According to r2SCAN ΔSCF on r2SCAN+rVV10 geometries, an O atom (in O4Ru; bonded to Ru, and to Si of the surface) of reacted RuO4 (turned into CH3O4Ru (with CH3 from the slab, on Si)) on amorphous SiO2 with 2.1 OSiMe3 and 2.1 OH per nm² (adsorbed at a surface density of 0.69 × 10¹⁴ per cm²) (remark: not checked against measurements; one small patch, and a learned potential made the glass; the surface is metastable, as it has a lower form; other products may be lower) has an O 1s binding energy minus that of O bonded to Ru in gaseous RuO4 of -2.93 eV, an initial-state contribution to the O 1s core-level shift relative to O bonded to Ru in gas-phase RuO4 of -2.41 eV and an O 1s BE shift due to final-state effects, referenced to O bound to Ru in RuO4 vapor of -0.52 eV. According to scalar-relativistic Hartree-Fock, an isolated pair of neutral Sc and Ir atoms (lowest electronic state found, spin-unrestricted) (remark: unlike r2SCAN's) has a net number of unpaired spins at a separation of 0.3 Å of 2. At the r2SCAN-D4//PBE0-D3(BJ) level, the gas-phase reaction Ir(EtCp)(C2H4)2 → Ir(EtCp)(C2H4) + C2H4 (remark: not checked against measurements) shows a bond-breaking enthalpy at 298 K of 204.5 kJ mol⁻¹. According to HSE06 hybrid DFT, the Σ17 (410)[001] symmetric tilt grain boundary in diamond-cubic C (remark: not checked against measurements) has a work of separation (W_sep) of 7.62 J/m².